Computed values

AlFeMn [P4/nmm] by GGA-PBEsol => density of states within about 0.2 eV of the Fermi level 0.991 states/eV per atom, spin polarisation near the Fermi level 32.23 %, largest spin moment on one atom 1.752 μB
Fe4CoSi, (101) film, about 11 Å thick (on the ordered crystal's own axes), with Mn for the outermost Fe by r²SCAN => density of states within about 0.2 eV of the Fermi level 0.474 states/eV per atom, spin polarisation near the Fermi level -29.89 %, largest spin moment on one atom 3.986 μB
BaUTe4 [C2/m], (110) surface, 11.1 Å film by PBEsol+D3(BJ)-ATM => density of states within about 0.2 eV of the Fermi level 1.130 states/eV per atom, spin polarisation near the Fermi level 99.97 %, largest spin moment on one atom 2.088 μB
(100)-oriented Zn3Ca2 surface [Immm], t_film = 8.8 Å by BLYP => density of states within about 0.2 eV of the Fermi level 0.675 states/eV per atom
RhPt2Pd8 [C2/m], (001) surface, 11.8 Å film by HSE => density of states within about 0.2 eV of the Fermi level 1.091 states/eV per atom
Ga2Ni5Pt2 [C2/m] by GGA-PBEsol => density of states within about 0.2 eV of the Fermi level 1.137 states/eV per atom, shear modulus (Hill average) 60.15 GPa, Young's modulus (Hill average) 165.3 GPa, Poisson's ratio (Hill average) 0.374, longitudinal speed of sound in a polycrystal 4.888 km/s, transverse speed of sound in a polycrystal 2.192 km/s
Pd5MnMg4 [P4/mmm] by r²SCAN (remark: not the ground state; doubtful) => density of states within about 0.2 eV of the Fermi level 0.304 states/eV per atom
SrLaZn2Si2 [P-3m1], (11-20) surface, 8.4 Å film by r²SCAN => density of states within about 0.2 eV of the Fermi level 0.443 states/eV per atom
Nb4SiBi2 [I4/mcm], (100) surface, 10.5 Å film by r²SCAN+SOC => density of states within about 0.2 eV of the Fermi level 0.655 states/eV per atom
HfPt2Cu, (100) film, about 8 Å thick ({110} on the underlying tetragonal axes), with Zn for the outermost Cu by GGA-PBEsol => density of states within about 0.2 eV of the Fermi level 0.798 states/eV per atom
(110)-oriented Au2Ba surface [I41/amd], t_film = 7.8 Å by GGA-PBEsol (remark: doubtful: the k-mesh, or the interpolation on it, may be too coarse) => density of states within about 0.2 eV of the Fermi level 0.327 states/eV per atom
(100)-oriented SnInCu2Pd2 surface [I4mm], t_film = 7.5 Å by BEEF-vdW => density of states within about 0.2 eV of the Fermi level 0.422 states/eV per atom
(001)-oriented Pd2PtHf surface [Cmcm], t_film = 9.2 Å by r²SCAN => density of states within about 0.2 eV of the Fermi level 0.308 states/eV per atom
(11-20)-oriented InAg3Au surface [R3m], t_film = 5.9 Å by DFT-LDA => density of states within about 0.2 eV of the Fermi level 0.342 states/eV per atom
Al5Ni4Nb [P4/mmm] by GGA-PBEsol => density of states within about 0.2 eV of the Fermi level 0.393 states/eV per atom, shear modulus (Hill average) 86.28 GPa, Young's modulus (Hill average) 221.2 GPa, elastic constant C11 259.7 GPa, elastic constant C12 116.0 GPa, elastic constant C13 137.2 GPa
(100)-oriented CuRh3Mg4 surface [I4/mmm], t_film = 6.6 Å by GGA-PBEsol => density of states within about 0.2 eV of the Fermi level 0.585 states/eV per atom